Calculated properties

We ran r2SCAN meta-GGA on WPd12Al3 (P4/mmm) and found that its plasma energy is 2.87 eV, its RMS Fermi velocity is 3.15 ×10⁵ m/s, its bulk resistivity × electron mean free path is 22.2 ×10⁻¹⁶ Ω m², its ħω_p,min is 1.82 eV, its plasma frequency along the direction where it is highest is 3.27 eV and its ρ_0λ along the best axis is 17.7 ×10⁻¹⁶ Ω m².
We ran r2SCAN meta-GGA on the yttrium nickel gallium germanide Y₃NiGa₃Ge₂ (P-62m) and found that its V_zz(Y) is -2.02 ×10²¹ V/m², its Y quadrupolar asymmetry parameter η_Q is 0.61, its V_zz(Ni) is 1.34 ×10²¹ V/m², its Ni quadrupolar asymmetry parameter η_Q is 0.00, its magnitude of the Ni quadrupole coupling constant is 5.25 MHz and its highest-frequency Ni NQR line is 2.63 MHz.
When intermetallic La₂Zn₇Ga (P-4m2) is calculated with r2SCAN meta-GGA, the bulk modulus B_0 is 76 GPa.
When the indium plutonium tin chloride InPuSnCl₆ (P4₂nm) is calculated with r2SCAN+U, the V/N is 34 Å3/atom.
We ran r2SCAN meta-GGA on intermetallic CuZn₃ (P6₃/mmc) and found that its Cu 3d PDOS at E_F (states/eV/Cu atom) is 0.058 and its Zn 3d PDOS at E_F (states/eV/Zn atom) is 0.005.
We ran r2SCAN meta-GGA on intermetallic La₅RuSn₂ (Pbam) and found that its bulk modulus B_0 is 49 GPa.
We ran r2SCAN meta-GGA on Na2 O8 Si3 Zn1 (P2₁) and found that its CBM effective mass is 0.49 m0.
When Ba2 Cu2 F2 S1 Te1 (P4mm) is calculated with r2SCAN meta-GGA, the calculated direct band gap is 1.55 eV and the calculated E_g^SOC is 1.45 eV.